Within harmonic transition-state theory on rev-vdW-DF2, the reaction Ru(cymene)(chd)* + O* → Ru(cyclo[C(C(CH3)2)CHCHC(CH3)CHCH])(chd)* + OH* on Ru(0001) precovered with 5.0 O per nm² (1.59 nm² cell, chd: 1,3-cyclohexadiene, cymene: p-cymene) (remark: this method missed its lab check on clean surfaces' barriers; may be too fast, as any rise to the separated fragments isn't counted) is found to have a log10 of the forward rate constant in s⁻¹ (200 °C, per site at unit coverages) of -2.8, a log10 of the forward rate constant in s⁻¹ (300 °C, per site at unit coverages) of 0.1 and a log10 of the forward rate constant in s⁻¹ (400 °C, per site at unit coverages) of 2.1.

Br on the Te site (Br_Te) in 2H-MoTe2 was studied in DD-RSH-CAM (remark: this method missed its lab check on levels), where its emission width at 300 K (hole capture at charge 0) equals 0.23 eV.

Within PBE0-D3(BJ)/SMD//B3LYP-D4, the aqueous cleavage of the Si-H bond of SiF3-H by OH⁻ with N(CH3)4⁺ (associative mechanism, 3 additional explicit waters, preformed etchant complex at 1 mol/L) (remark: this method missed its lab check; the change with temperature is unreliable; another path, with a much lower barrier, may be taken instead) is found to have a log10 of the Eyring rate per bond in s⁻¹ (80 °C, 1 mol/L of preassociated etchant) of -1.3.

Within ωB97M-V/SMD//B3LYP-D4, Si–O bond cleavage by aqueous F⁻ in the low-k organosilicate cluster model Si(CH3)(OH)2-OSiH3 (no additional explicit H2O molecules, 1 mol/L etchant, associative route) (remark: this method missed its lab check; with so few waters the separated reactants lie too high, so the etchant seems too reactive) is found to have an electronic energy of the reactant complex relative to the separated reactants of -64.7 kJ/mol, an electronic energy of the first transition state relative to the separated reactants (Si-F forms) of -42.1 kJ/mol, an electronic energy of the intermediate relative to the separated reactants (adduct) of -67.6 kJ/mol, an electronic energy of the second transition state relative to the separated reactants (Si-O breaks) of -35.5 kJ/mol and an electronic energy of the product complex relative to the separated reactants of -53.0 kJ/mol.

Within ωB97M-V//ωB97X-D3(BJ), the gas-phase dissociation NbF5(SMe2)⁻ → NbF4(SMe2)⁻ (as loosely held pieces) + F (remark: not checked against measurements) is found to have a dissociation energy at 0 K of 5.78 eV.

A C atom (bonded to 2 H, O and C; one of 4 alike) of intact adsorbed Si(OEt)4 on bare, unpassivated (-111) surface of the monoclinic polymorph of HfO2 (θ = 0.76 nm⁻²) was studied in PBEsol ΔSCF on r2SCAN+rVV10 geometries (remark: not checked against measurements), where its core-level C 1s binding-energy shift (relative to C bonded to 2 H, O and C in gaseous Si(OEt)4) equals -0.20 eV.

Within HSE06 ΔSCF, a Hf atom (bonded to 6 O at 2.05 to 2.26 Å; 2.6 Å from the defect's centre; 3.4 Å into the amorphous HfO2 from the interface) at an O vacancy (charge 0; 5.1 Å into the amorphous HfO2 from the interface) in a stack of a-HfO2-coated a-Al2O3 (remark: atoms' shifts narrowly missed their lab check; one small model of the interface; the frozen core made Hf's shifts 21% too large in test molecules) is found to have a core-level Hf 4f binding-energy shift (relative to the mean line inside the amorphous HfO2 without the defect) of -0.42 eV.

ScPtGa (Pnma, No. 62) was studied in DFT (r2SCAN) (remark: not checked against measurements), where its Fermi surface area summed over both spins equals 22.6 Å⁻², its mean Fermi velocity equals 6.00 ×10⁵ m/s and its density of states at the Fermi level equals 0.437 states/(eV atom).

The band of the symmetric C-H stretch of CH3 bonded to C (2 modes per cell) at the reacting site after the step O-HfCl3* + iPrOH → O-HfCl2(OiPr)* + HCl (earlier: HfCl4 binds at O-H and loses Cl as HCl) on α-cristobalite SiO2(101) with a single-silanol density of 4.9 nm⁻² (1.6 nm² surface cell) was studied in DFT (PBEsol) (remark: another conformer than in r2SCAN+rVV10; the product may have lower forms), where its mean length of the stretching bonds equals 1.103 Å.

Within RPBE//rev-vdW-DF2, the reaction MoO2(acac)2* → MoO2(CH3C(O)CC(CH3)O)(acac)* + H* on Mo(110) precovered with 9.1 NH per nm² (1.75 nm² cell, acac: acetylacetonate) (remark: the layer has a lower arrangement that the search missed; the layer rearranges into a higher form than its reference, and a lower one may exist; any barrier to entering the layer is left out) is found to have an energy of the transition state relative to the gas-phase reactant of 0.13 eV.

Within CCSD(T)//ωB97X-D3(BJ), the vapor-phase conversion of WH2(CH3)4 and SiH4 into WH3(CH3)3 and SiH3CH3 by exchange of ligands (remark: not checked against measurements; part of the path wasn't followed, so the barrier may be higher; its basis overbinds saddles with such heavy atoms, so the barrier is probably too low) is found to have an activation enthalpy at 298 K (from separated reactants, singlet path) of 37.5 kJ/mol.

Within HSE06 on r2SCAN geometries, an O atom (bonded to 1 In and 3 Zn at 1.92 to 2.11 Å) in amorphous oxide with a metal composition of In:Ga:Zn = 1:3:6 (defect-free quenched configuration #5) (remark: such values missed their lab check; a learned potential made the glass) is found to have a quadrupole coupling C_Q of ¹⁷O of -3.08 MHz.

Within DD-PBE0 on r2SCAN geometries, an added Ni atom in a-Al2SiO5 (q = 0, ensemble mean over amorphous models, lowest-energy site in each) (remark: not checked against measurements; a learned potential made the glass; an electronic state is unsure) is found to have a solution energy (against a free Ni atom) of -0.69 eV.

Within DFT (r2SCAN), a Ga atom (with a share of the trapped electrons; neighbours O at 1.89, 1.92 and 2.08 Å; nearest metal Ga at 2.54 Å; 1.28 Å from the defect) at an O vacancy with one H 2.9 Å away (charge -1; as H on metal; the missing O was bonded to 3 Ga; the metals nearest to the vacant site are Ga at 1.3 Å, Ga at 1.6 Å, Ga at 2.6 Å, Ga at 3.5 Å and Ga at 3.5 Å) in amorphous Ga2O3 (remark: not checked against measurements; a learned potential made the glass; metals trap two of the electrons; without the cell's charged background, about 0.2 eV higher per unit of positive charge; with the core hole its sign may differ) is found to have an initial-state Ga 1s binding-energy shift (relative to its element's mean in the defect-free film) of 0.01 eV and an initial-state Ga 1s binding-energy shift (relative to the same atom without the defect) of -0.35 eV.

the RhCl(PF3)2 + Al → Rh(PF3)2 + AlCl reaction with all species adsorbed on Rh(211) was studied in rev-vdW-DF2 (remark: the barrier may be far too high, as the path may not begin at the reactant's lowest pose; the path may not begin at the reactant's pose; further bonds break past the saddle), where its Rh-Cl distance in the transition state (breaking bond) equals 2.84 Å, its Cl-Al distance in the transition state (forming bond) equals 2.58 Å, its magnitude of the transition state's imaginary frequency (rigid slab) equals 88 cm-1, its net Bader charge on the adsorbate in the transition state equals 0.79 e and its zero-point correction to the forward barrier equals -0.02 eV.

Within HSE06 (partly with r2SCAN force constants) + T-matrix and Boltzmann transport, Sn on the In site (Sn_In) in ZnInGaO4 (R3m, No. 160) (ordered approximant, net defect charge +1 e, 1×10²⁶ defects/m³, e-ph scattering omitted) (remark: the same calculation in r2SCAN missed its lab check on dopants that give free carriers; the defect's scattering is probably a little low; the real, disordered material conducts heat much less well) is found to have a mean phonon-defect scattering rate (0.5 THz) of 0.0030 ns⁻¹, a mean phonon-defect scattering rate (1 THz) of 0.041 ns⁻¹, a mean phonon-defect scattering rate (1.5 THz) of 0.18 ns⁻¹ and a mean phonon-defect scattering rate (2 THz) of 0.50 ns⁻¹.

Pt in the symmetric tilt Σ3(112)/[1-10] GB of fcc Cu (Γ = 1/0.63 atoms/nm²) was studied in RPBE (remark: only its sign in r2SCAN was checked against measurements), where its Rice-Wang change in the work of separation per solute atom (negative if embrittling) (solute at its most stable site on either fracture surface) equals 0.01 eV.

surface SiH3CH3 splitting into CH3 and SiH3, all adsorbed, on Co/Si-terminated CoSi(100) precovered with 1.3 iPr-amd per nm² (1.56 nm² cell, iPr-amd: N,N'-diisopropylacetamidinate) was studied in harmonic transition-state theory on optB88-vdW//rev-vdW-DF2 (remark: the same calculation in rev-vdW-DF2 missed its lab check on clean surfaces' barriers; the barrier may be too high, as the path starts above the reactants' lowest state), where its log10 of the backward rate constant in s⁻¹ (300 °C, per site at unit coverages) equals 2.6 and its log10 of the reaction probability per collision from the gas (300 °C, if the layer doesn't block it) equals -4.6.

Vacancy-assisted Os migration in TiAlN2 (I4_1/amd, No. 141) (ordered-alloy cell, substitutional defect at N as a complex with a N monovacancy) was studied in DFT (r2SCAN) (remark: this method missed its lab check), where its activation energy of diffusion at a fixed vacancy concentration equals 2.31 eV.

[In(H3SiO4)2(H2O)5]+ in water (pentagonal bipyramidal, singlet, ligand bound by 2 O, protonated at O ×6; ligand, in any protonation state: silicate) was studied in ωB97M-V/SMD//B3LYP-D4 with 12 explicit outer waters, where its total intrinsic atomic orbital charge on the outer waters equals 0.60 e.

The etch step CH3Cl(g) → CH3 (on 1 Al) + Cl (on 1 Al) (CH3Cl breaking its C-Cl bond) on clean Al(111) surface (1.10 nm² supercell) was studied in r2SCAN+rVV10 (remark: not checked against measurements), where its activation barrier (from the adsorbed state) equals 0.64 eV, its transition-state energy (relative to the separated reactants) equals 0.38 eV, its reverse barrier equals 2.12 eV and its overall barrier (largest rise from any state to a later one) equals 0.64 eV.

Within LAK on r2SCAN geometries, MgZnO2 (Pmc21) with Ce on 12.5% of the Zn sites (2.6×10²¹ cm⁻³) (ordered alloy, periodic array of neutral dopants, at the undoped r2SCAN lattice, no spin-orbit coupling) (remark: the same calculation in HSE06 missed its lab check) is found to have a Fermi level above the valence band edge of 4.438 eV and a rise of the absorption edge of 1.608 eV.

Within LAK on r2SCAN geometries, a Ga atom (bonded to 4 O and 1 H; to 4 O without the defect; 1.79 Å from the defect) at interstitial H (charge -1; as H on metal; nearest metals Zn at 1.6 Å, Ga at 1.8 Å, In at 3.1 Å, In at 3.3 Å and In at 3.3 Å) in amorphous In-Ga-Zn oxide (In:Ga:Zn = 3:1:1) (remark: such values missed their lab check; a learned potential made the glass; usually not the lowest form at this charge) is found to have a quadrupole coupling C_Q of ⁷¹Ga of 15.8 MHz.

gaseous TiCl4(py) (name: tetrachloro(pyridine)titanium) was studied in binary-encounter-Bethe (BEB) theory on G0W0 levels//ωB97X-D3(BJ) (remark: not checked against measurements), where its total electron-impact ionization cross section at 100 eV equals 29.4 Å², its total electron-impact ionization cross section at 200 eV equals 23.1 Å², its total electron-impact ionization cross section at 500 eV equals 13.4 Å² and its total electron-impact ionization cross section at 1000 eV equals 8.11 Å².